First-principles data

compound & case & method & remark & ⁶⁷Zn quadrupolar coupling constant C_Q [MHz] \\
\hline
non-crystalline InGaZnO$_{4}$ & Zn atom (bonded to 4 O; 3.28 Å from the defect) at interstitial H (charge -1; as H on metal; nearest metals In at 1.9 Å, In at 2.0 Å, Zn at 3.3 Å, Zn at 3.3 Å and Ga at 3.3 Å) & LAK on r²SCAN geometries & such values missed their lab check; a learned potential made the glass; usually not the lowest form at this charge; the sign means little, as η is near 1 & -8.9 \\